When Cu₂LiNaO₄ (#2) is calculated with GGA-PBE, the electron band mass is 0.78 mₑ. When LiNaNbS₆Ta (#146) is calculated with optB88-vdW, the electron band mass is 0.60 mₑ. When AsIn₃P₂ (#44) is calculated with revPBE, the electron band mass is 0.04 mₑ. When WMoS2Te2 (Cm) is calculated with r2SCAN+D3(BJ), the electron band mass is 0.54 mₑ. When Hf2ZrTiO8 (C222) is calculated with GLLB-SC (remark: doubtful), the electron band mass is 1.28 mₑ. We ran PBE+D3(BJ) on a two-dimensional (2D) nanosheet of MoS₂Se₂W (#8) (1 layer thick) (remark: doubtful) and found that its electron band mass is 0.51 mₑ. When N₄Nb₃O₄Ta (#8) is calculated with GGA-PBEsol, the electron band mass is 0.86 mₑ. When alpha-V2O5 (Pmmn) is calculated with LDA, the electron band mass is 2.79 mₑ. We ran LDA on a two-dimensional (2D) nanosheet of boron nitride (#42) (1 layer thick) and found that its electron band mass is 0.93 mₑ. We ran PBEsol+D3 on strontium hydride bromide (#129) and found that its electron band mass is 0.49 mₑ. We ran GGA-PBEsol on AlGaSb₂ (#8) (remark: doubtful: the gap is so narrow that the bands may be inverted) and found that its electron band mass is 0.05 mₑ. We ran GGA-PBEsol on AlAs₂Ga₂P (#1) and found that its electron band mass is 0.10 mₑ. We ran GGA-PBE on CdCl₆Cs₂Hg (#225) and found that its electron band mass is 0.18 mₑ. When Al₂GaInS₄Se₂ (#6) is calculated with GGA-PBEsol, the electron band mass is 0.33 mₑ. We ran LDA on Hf₂S₆Zr (#12) (remark: doubtful) and found that its electron band mass is 0.49 mₑ. We ran GGA-PBE on Al₄GaN₆Y (#5) and found that its electron band mass is 0.29 mₑ. When WMo3Te8 (Pmm2) is calculated with LDA (remark: doubtful), the electron band mass is 0.48 mₑ. We ran optB88-vdW on a sheet of WMoSe4 (Pmmn) (2 layers) (remark: doubtful) and found that its electron band mass is 0.93 mₑ. We ran GGA-PBEsol on AsO₈PSc₂ (#119) (remark: doubtful) and found that its electron band mass is 0.90 mₑ. We ran GGA-PBEsol on Mg2Cl3Br (P-6m2) and found that its electron band mass is 0.36 mₑ. We ran r2SCAN+D3(BJ) on gallium telluride (#160) and found that its electron band mass is 0.26 mₑ. When Al₂As₆GaIn₃ (#6) is calculated with PBE+D3 (remark: doubtful: the gap is so narrow that the bands may be inverted), the electron band mass is 0.03 mₑ. We ran r2SCAN+D3(BJ) on a two-dimensional (2D) nanosheet of Hf₂SSe₃ (#6) (2-layer) and found that its electron band mass is 0.39 mₑ. We ran GGA-PBE on NbO₈TaY₂ (#71) and found that its electron band mass is 1.06 mₑ. We ran PBE+D3(BJ) on AgP₂S₆Sc (#163) and found that its electron band mass is 2.38 mₑ. When Cd₈S₇SeTe₄Zn₄ (#1) is calculated with GGA-PBEsol, the electron band mass is 0.10 mₑ. We ran GGA-PBE on HfO₆Sr₂Zr (#14) and found that its electron band mass is 0.69 mₑ. We ran LDA on AlGa₂InP₄ (#38) and found that its electron band mass is 0.19 mₑ. We ran GGA-PBE on MgO₆Si₂Zn (#146) and found that its electron band mass is 0.38 mₑ. We ran r²SCAN on NaAgCO3 (P63/mmc) and found that its electron band mass is 0.47 mₑ. When C₂SiZr (#160) is calculated with GGA-PBEsol, the electron band mass is 0.49 mₑ. When GaInMgO₄ (#74) is calculated with GGA-PBE, the electron band mass is 0.26 mₑ.